Calculated properties

According to rVV10, Se (elemental selenium) (C2/m) (under 4 GPa) has an electronic DOS in a window of about ±0.2 eV centered on the Fermi energy of 0.397 states/eV per atom. At the HSE06 level, Cd2Zn4S3Se3 (P3m1) shows an enthalpy of formation of -0.83 eV atom⁻¹. According to HSE12s, Al2PtPd (P4/mmm) has a calculated band-gap energy of 0.00 eV. According to PBEsol, Hf3Rh6Zn2Ga (Immm) (under 15 GPa) has an electronic DOS in a window of about ±0.4 eV centered on the Fermi energy of 0.411 states/eV per atom. At the r2SCAN level, Ge3C (R-3m) (remark: without LO-TO splitting) shows a highest phonon wavenumber at q = 0 (without LO–TO splitting) of 651 cm⁻¹. According to r2SCAN, MgS2 (Pnnm) has a GH of 36.35 GPa, a modulus of elasticity (Hill average) of 92.16 GPa, a VRH Poisson's ratio of 0.268, an aggregate compressional wave velocity VP of 6.727 km s⁻¹ and a transverse wave speed cT in a polycrystalline solid of 3.788 km s⁻¹. According to PBEsol, LaCo2In2B (P4/mmm) has a magnetic moment per atom of 0.23 μB per atom. According to HSE06, ZrTiAs (I4/mmm) (under 10 GPa) has a mean atomic volume of 16.5 A^3/atom. At the PET-OMAD-S (machine-learned potential) level, Ba3Mg2Zn (P4/mmm) shows a bulk modulus B0 of 19 GPa. At the HSE06 level, CsAlSe3 (Cc) (biaxial ε∥ = -0.8%, (001) plane) (remark: doubtful: two programs disagree under PBEsol) shows a length of lattice vector a of 8.296 Å, a c-axis length of 6.804 Å, a smallest first-neighbour distance of cesium of 3.704 Å and a longest Cs bond length in the first coordination shell of 4.029 Å. At the WC level, Zr2TiPt3GeSi2 (Imm2) shows a calculated min. direct gap of 1.388 eV. According to r2SCAN, Ta2WTiC4 (Cmmm) has a mean atomic volume of 10.7 A^3/atom. According to LDA, InGaAsSb (Pmm2) has a mean atomic volume of 28.0 A^3/atom. According to RPA@r2SCAN, NaLaSe2 (R-3m) has an enthalpy of formation of -1.96 eV atom⁻¹. At the MACE-MPA-0 (machine-learned potential) level, Hf2Pd3Ag (P4mm) shows an enthalpy of formation of -0.67 eV atom⁻¹. According to r2SCAN, In2AlP2Sb (P3m1) (keeping the In2GaP2Sb lattice) has a lowest optical-branch frequency at the BZ center (negative for an imaginary mode) of 40.79 cm⁻¹. At the TASK level, MgZn3SeTe2S (Pm) shows a hole effective mass (harmonic mean over directions) of 0.373 mₑ. According to PET-MAD-S 1.6 (machine-learned potential), Cd2Mg2S3Se (Pmm2) has an enthalpy of formation of -1.22 eV atom⁻¹. According to SevenNet-l3i5 (machine-learned potential), MgSrZn2O4 (I-42m) has a lowest optical-branch frequency at the BZ center (negative for an imaginary mode) of 128.3 cm⁻¹. At the PET-MAD-S 1.6 (machine-learned potential) level, WPt2In (P4/mmm) shows an enthalpy of formation of -0.30 eV atom⁻¹. At the EAM (force field) level, Ti2PtNiAl2 (P-6m2) shows a mean atomic volume of 15.8 A^3/atom. At the rVV10 level, In5GaSe3S3 (P3m1) (biaxial ε∥ = +1.5%, (0001) plane) shows a mean atomic volume of 28.6 A^3/atom. At the r2SCAN level, ordered In0.2Ga0.8P (I-4m2) shows a mean atomic volume of 21.3 A^3/atom. According to HSE03, BaLuO6Br (P312) (under 9 GPa) has a calculated band-gap energy of 2.82 eV.